Calculated properties

At the r²SCAN ΔSCF on r²SCAN+rVV10 geometries level, a surface N atom (bonded to H and Si, and to W of the adsorbate; level with the adsorbate-free surface's top heavy atom) beside intact adsorbed WF6 on β-Si3N4(10-10) slab terminated by 4.5 NH2 and 4.5 NH per square nanometer of surface (coverage 0.76 per nm²) (remark: its lab check passed, but had no case like this; a bond of the surface opens) shows a core-level N 1s binding energy (from the vacuum level of the adsorbate-free surface, calibrated to one measured line) of 402.01 eV, a core-level N 1s binding-energy shift (relative to the substrate's own line) of 0.66 eV, an initial-state part of the N 1s shift (relative to the substrate's own line) of 0.59 eV and a final-state (screening) part of the N 1s shift (relative to the substrate's own line) of 0.07 eV.
According to RPBE ΔSCF on r²SCAN+rVV10 geometries, an N atom (in C10H24N3W; bonded to C and W, and to 2 Mo of the surface) of reacted W(NtBu)2(NMe2)2 (split into C10H24N3W (on Mo) and C2H6N (on Mo)) on bare Mo(110) (coverage 0.65 per nm²) (remark: its lab check passed, but had no case like this; other products may be lower) has a core-level N 1s binding energy (from the Fermi level, calibrated to one measured line) of 397.70 eV.
According to r²SCAN ΔSCF on r²SCAN+rVV10 geometries, an N atom (bonded to N and O, and to Co of the surface) of intact adsorbed N2O on adsorbate-free Co (0001) facet (coverage 1.19 per nm²) (remark: at best metastable, as a reacted form is lower) has a core-level N 1s binding energy (from the Fermi level, calibrated to one measured line) of 399.18 eV.
According to r²SCAN ΔSCF on r²SCAN+rVV10 geometries, an N atom (bonded to 2 C and Ta; one of 4 alike) of intact adsorbed Ta(NMe2)5 on Si(100)-(2×1), with one F on each dimer atom (coverage 0.85 per nm²) (remark: its lab check passed, but had no case like this; at best metastable, as a reacted form is lower) has a core-level N 1s binding energy (from the vacuum level of the adsorbate-free surface, calibrated to one measured line) of 403.78 eV.
According to PBEsol ΔSCF on r²SCAN+rVV10 geometries, an N atom (in C2H6N; bonded to 2 C, and to In of the surface) of the adsorbed product of the step Ti(NMe2)4 → Ti(NMe2)3* + NMe2* on clean InP(110) (coverage 0.68 per nm²) (remark: its lab check passed, but had no case like this; the product may have lower forms) has a core-level N 1s binding energy (from the vacuum level of the adsorbate-free surface, calibrated to one measured line) of 402.03 eV.
At the HSE06 ΔSCF on r²SCAN+rVV10 geometries level, a surface N atom (bonded to 3 Ga, and to Pt of the adsorbate; 0.1 Å above the adsorbate-free surface's top heavy atom) beside reacted Pt(MeCp)Me3 (split into C8H13Pt (on Ga and N) and CH3 (on Ga)) on clean GaN(10-10) (coverage 1.01 per nm²) (remark: its lab check passed, but had no case like this; other products may be lower) shows a core-level N 1s binding energy (from the vacuum level of the adsorbate-free surface, calibrated to one measured line) of 401.29 eV and a core-level N 1s binding-energy shift (relative to the substrate's own line) of -0.50 eV.
According to r²SCAN ΔSCF on r²SCAN+rVV10 geometries, an N atom (bonded to 3 C, and to Zn of the surface) of intact adsorbed (3-dimethylaminopropyl)dimethylindium on a-InGaZnO4 functionalized with OH at 6.9 groups/nm² (coverage 0.86 per nm²) (remark: its lab check passed, but had no case like this; one small patch, and a learned potential made the glass; the surface is metastable, as it has a lower form; partly dissociated, with a bond stretched by over 18%; a bond of the surface opens) has a core-level N 1s binding energy (from the vacuum level of the adsorbate-free surface, calibrated to one measured line) of 404.83 eV.
At the PBEsol ΔSCF on r²SCAN+rVV10 geometries level, an N atom (in C2H8NSi; bonded to 2 C and Si, and to Al of the surface) of reacted SiH3(NMe2) (split into C2H8NSi (on Al and N) and H (on Al)) on bare AlN(10-10) (coverage 1.08 per nm²) (remark: its lab check passed, but had no case like this; other products may be lower) shows a core-level N 1s binding energy (from the vacuum level of the adsorbate-free surface, calibrated to one measured line) of 404.94 eV and a core-level N 1s binding-energy shift (relative to the substrate's own line) of 3.59 eV.
At the r²SCAN ΔSCF on r²SCAN+rVV10 geometries level, an N atom (in C6H18HfN3; bonded to 2 C and Hf; accepting an H bond from N; one of 3 alike) of the adsorbed product of the step N-H* + Hf(NMe2)4 → N-Hf(NMe2)3* + HNMe2 on θ-TaN(0001), with a full layer of NH in the places of the next N (coverage 1.12 per nm²) (remark: its lab check passed, but had no case like this; an idealized termination; the program warned about the relaxation's electronic state; the slab is probably too thin, so it may be 0.4 eV off; the product may have lower forms) shows a core-level N 1s binding energy (from the Fermi level, calibrated to one measured line) of 397.43 eV, a core-level N 1s binding-energy shift (relative to the substrate's own line) of -0.47 eV, an initial-state part of the N 1s shift (relative to the substrate's own line) of -1.72 eV and a final-state (screening) part of the N 1s shift (relative to the substrate's own line) of 1.25 eV.
According to PBEsol ΔSCF on r²SCAN+rVV10 geometries, an N atom (in C2H8N, which has no bond to the surface; bonded to 2 H and 2 C; donating 2 H bonds to O) of reacted HNMe2 (turned into C2H8N (with H from the slab, with no bond to the surface)) on α-quartz-type SiO2(10-10) with a vicinal silanol density of 7.6 per nm² (coverage 0.76 per nm²) (remark: its lab check passed, but had no case like this; other products may be lower) has a core-level N 1s binding energy (from the vacuum level of the adsorbate-free surface, calibrated to one measured line) of 407.08 eV.
According to r²SCAN ΔSCF on r²SCAN+rVV10 geometries, a surface N atom (bonded to 3 Ti; accepting an H bond from N; 0.1 Å above the adsorbate-free surface's top heavy atom) beside reacted NF3 (split into F2HN (with H from the slab, with no bond to the surface) and F (on Ti)) on TiN(111), with a full layer of NH in the places of the next N (coverage 1.08 per nm²) (remark: its lab check passed, but had no case like this; an idealized termination; other products may be lower) has a core-level N 1s binding energy (from the Fermi level, calibrated to one measured line) of 395.88 eV, a core-level N 1s binding-energy shift (relative to the substrate's own line) of -1.33 eV, an initial-state part of the N 1s shift (relative to the substrate's own line) of -1.45 eV and a final-state (screening) part of the N 1s shift (relative to the substrate's own line) of 0.12 eV.
According to r²SCAN ΔSCF on r²SCAN+rVV10 geometries, an N atom (in C8H25N4Sn; bonded to 2 C and Sn, and to Hf of the surface) of reacted Sn(NMe2)4 (turned into C8H25N4Sn (with H from the slab, on Hf and O)) on hydroxyl-terminated monoclinic HfO2 (-111) (terminal OH: 2.3 nm⁻², bridging OH: 2.3 nm⁻², H2O: 2.3 nm⁻²) (coverage 0.76 per nm²) (remark: its lab check passed, but had no case like this; other products may be lower) has a core-level N 1s binding energy (from the vacuum level of the adsorbate-free surface, calibrated to one measured line) of 402.95 eV.